Simulation summary

According to PBE0-D3(BJ)//ωB97X-D3(BJ), the reaction MoCl$_{5}$(g) + e⁻ → MoCl$_{4}$⁻(g) + Cl(g) (remark: not checked against measurements) has a reaction threshold energy from thermochemistry at 0 K of -0.84 eV. At the CCSD(T)//ωB97X-D3(BJ) level, the breakup of a free Zn(O$_{2}$CH) molecule into atomic zinc and O$_{2}$CH⁻ on electron capture (remark: not checked against measurements) shows a reaction threshold energy from thermochemistry at 0 K of -1.21 eV. At the ωB97M-V//ωB97X-D3(BJ) level, the gas-phase dissociative electron attachment e⁻ + RhCp(CO)(PF3) → Rh(CO)(PF3) + Cp⁻ (remark: not checked against measurements) shows a reaction threshold energy from thermochemistry at 0 K of 2.00 eV. According to PBE0-D3(BJ)//ωB97X-D3(BJ), the gas-phase dissociative electron attachment e⁻ + AlH(OiPr) → Al(OiPr) + H⁻ (remark: not checked against measurements) has a reaction threshold energy from thermochemistry at 0 K of 0.89 eV.